We ran PBE+D3(BJ) on InAl2 (space group P-3m1) (remark: doubtful: it includes the strain energy of another functional's geometry) and found that its energy of formation is 0.17 eV per atom.
When In2Bi (space group P-6m2) is calculated with GGA-PBE, the energy of formation is 0.02 eV per atom.
We ran r²SCAN+SOC on In2TeS2 (space group Imm2) (remark: doubtful: it includes the strain energy of another functional's geometry) and found that its energy of formation is -0.62 eV per atom.
When Mg7CdS4Te2Se2 (space group Pm) is calculated with PET-MAD-S 1.6+D3(BJ) (machine-learned potential), the energy of formation is -1.36 eV per atom.